Calculated properties

Formula & Symmetry & Method & Diffusion Monte Carlo cohesive energy [eV per atom] \\
\hline
As2S5 & P-1 & diffusion Monte Carlo on cohesion (with LDA's fixed nodes) & 2.89 \\
Ba4MgSi2N6 & Fddd & diffusion Monte Carlo on cohesion (with LDA's fixed nodes) & 4.76 \\
ScSBr & Pmmn & diffusion Monte Carlo on cohesion (with LDA's fixed nodes) & 4.83 \\
CaMg2Sb2 & P-3m1 & diffusion Monte Carlo on cohesion (with LDA's fixed nodes) & 2.89 \\
H6SiC3ONF5 & Pnma & diffusion Monte Carlo on cohesion (with LDA's fixed nodes) & 4.23 \\